Simulation summary

Formula & Space group & Case & Method & Distance of the dopant's acceptor level from the nearer band edge [eV] \\
\hline
BaLaH2OCl & P4/nmm & K-for-Ba substitution (K(Ba)) & derived from HSE06, and from the study of a defect (r2SCAN+rVV10, against HSE06's band edges) & 2.05 \\